Simulation summary

[r²SCAN] Hf1 Ni4 Zn1 in F-43m: σ_abs/V for a small spherical nanoparticle in water at λ = 400–700 nm = 17 μm²/μm³, σ_abs/V for a small spherical nanoparticle in water at λ = 700–1350 nm = 3.7 μm²/μm³